* CuInS2 [No. 160], (11-20) slab, 9.7 Å thick film: DFT-HSE06 E_vac − E_VBM 5.26 eV [experimental value: CuInS2 (I-42d): ionisation energy 5.05 eV]